[r²SCAN + T-matrix and Boltzmann transport] wurtzite zinc oxide, Cr_Zn center, defect conc. 1E20/cm3, q = +2, 2 unpaired e⁻, directional avg., excl. free-carrier scattering (remark: this method missed its lab check on dopants that give free carriers; the defect's scattering is probably a little low; leaves out scattering by the defect's spin or reorientation): lattice thermal conductivity κL at 300 K including only the force-constant perturbation of the defect = 36.5 W/m·K
[PBEsol (partly with r²SCAN force constants) + T-matrix and Boltzmann transport] rutile tin dioxide, Mn_Sn center, neutral defect with 3 unpaired electrons, concentration 1 × 10²⁰ cm⁻³, directionally averaged (remark: the same calculation in r2SCAN missed its lab check; leaves out scattering by the defect's spin or reorientation): lattice thermal conductivity (T = 300 K, boundary mean free path Λb = 20 nm) = 9.78 W/m·K, lattice thermal conductivity (T = 300 K, boundary mean free path Λb = 100 nm) = 17.7 W/m·K, lattice thermal conductivity (T = 300 K, boundary mean free path Λb = 1000 nm) = 27.0 W/m·K
[HSE06 (partly with r²SCAN force constants) + T-matrix and Boltzmann transport] wurtzite gallium nitride, Fe_i center, q = +2, S = 4/2, without phonon–carrier scattering, orientational average (remark: the same calculation in r2SCAN missed its lab check on dopants that give free carriers; the defect's scattering is probably a little low; leaves out scattering by the defect's spin or reorientation; the force constants are rough): 300 K lattice thermal conductivity at a defect density of 1E17 cm-3 = 238 W/m·K, phonon heat conductivity for 1 × 10¹⁸ defects per cubic centimetre at 300 K = 230 W/m·K, lattice thermal conductivity (LTC) with 1 × 10^19 defects/cm^3 at T = 300 K = 184 W/m·K, lattice thermal conductivity at 300 K for a defect concentration of 1 × 10²⁰ cm⁻³ = 89.7 W/m·K, lattice thermal conductivity κL (300 K, 1e21 defects/cm³) = 32.4 W/m·K
[r²SCAN + T-matrix and Boltzmann transport] 4H-silicon carbide, Zn_i center, polytype 4H, charge state 0, directional avg. (remark: this method missed its lab check; rough, as it's largely extrapolated to long waves): lattice thermal conductivity κL (300 K, 1e21 defects/cm³) = 57.0 W/m·K
[PBEsol (partly with r²SCAN force constants) + T-matrix and Boltzmann transport] monoclinic HfO2 (P21/c), Se on O's site, threefold O site, neutral, Se relaxed off the site, 1e20 defects/cm³, axes a < b < c (remark: the same calculation in r2SCAN missed its lab check; the host's anharmonic force constants fit less well than usual): κph (∥ a, 300 K) = 10.5 W/m·K, κph (∥ b, T = 300 K) = 11.9 W/m·K, lattice thermal conductivity κL along c* at 300 K = 9.15 W/m·K
[r²SCAN + T-matrix and Boltzmann transport] corundum-type gallium(III) oxide, F_i center, direction-averaged, defect charge -1, carrier-phonon scattering not included (remark: this method missed its lab check on dopants that give free carriers; the defect's scattering is probably a little low): 300 K lattice thermal conductivity at a defect density of 1E17 cm-3 = 16.3 W/m·K, phonon heat conductivity for 1 × 10¹⁸ defects per cubic centimetre at 300 K = 16.3 W/m·K, lattice thermal conductivity (LTC) with 1 × 10^19 defects/cm^3 at T = 300 K = 16.2 W/m·K, lattice thermal conductivity at 300 K for a defect concentration of 1 × 10²⁰ cm⁻³ = 15.2 W/m·K, lattice thermal conductivity κL (300 K, 1e21 defects/cm³) = 10.8 W/m·K
[r²SCAN + T-matrix and Boltzmann transport] C (Fd-3m), I on C's site, charge +2, 1 unpaired electron, no free-carrier scattering, 1e20 defects/cm³ (remark: this method missed its lab check on dopants that give free carriers; leaves out scattering by the defect's spin or reorientation): lattice thermal conductivity (T = 300 K, boundary mean free path Λb = 20 nm) = 56.7 W/m·K, lattice thermal conductivity (T = 300 K, boundary mean free path Λb = 100 nm) = 130 W/m·K, lattice thermal conductivity (T = 300 K, boundary mean free path Λb = 1000 nm) = 201 W/m·K
[r²SCAN + T-matrix and Boltzmann transport] zinc-blende InP (F-43m), W on In's site, neutral, 1 unpaired electron, 1e20 defects/cm³ (remark: this method missed its lab check; leaves out scattering by the defect's spin or reorientation; sensitive to a small gap between the defect's levels): lattice thermal conductivity (T = 300 K, boundary mean free path Λb = 20 nm) = 3.87 W/m·K, lattice thermal conductivity (T = 300 K, boundary mean free path Λb = 100 nm) = 8.83 W/m·K, lattice thermal conductivity (T = 300 K, boundary mean free path Λb = 1000 nm) = 18.7 W/m·K
[HSE06 (partly with r²SCAN force constants) + T-matrix and Boltzmann transport] indium gallium zinc oxide (#160), Pb_In center, orientationally averaged, ordered configuration, 1×10²⁰ cm⁻³ defects in the +1 charge state, without scattering by free carriers (remark: the same calculation in r2SCAN missed its lab check on dopants that give free carriers; the defect's scattering is probably a little low; the real, disordered material conducts heat much less well): lattice thermal conductivity κL at 300 K including only the force-constant perturbation of the defect = 24.0 W/m·K
[PBEsol (partly with r²SCAN force constants) + T-matrix and Boltzmann transport] c-boron phosphide, H_P center, defect charge +2, H in a relaxed off-site position, scattering by free carriers excluded, 1e20 defects per cm³ (remark: the same calculation in r2SCAN missed its lab check on dopants that give free carriers; from a small supercell, whose images affect the defect strongly): lattice thermal conductivity (T = 300 K, boundary mean free path Λb = 20 nm) = 21.7 W/m·K, lattice thermal conductivity (T = 300 K, boundary mean free path Λb = 100 nm) = 41.1 W/m·K, lattice thermal conductivity (T = 300 K, boundary mean free path Λb = 1000 nm) = 68.3 W/m·K
[HSE06 (partly with r²SCAN force constants) + T-matrix and Boltzmann transport] cubic BAs (F-43m), interstitial Ti, charge +1, 3 unpaired electrons, no free-carrier scattering, 1e20 defects/cm³ (remark: the same calculation in r2SCAN missed its lab check on dopants that give free carriers; leaves out scattering by the defect's spin or reorientation): lattice thermal conductivity at 300 K with defect scattering from force-constant changes only (defect mass neglected) = 146 W/m·K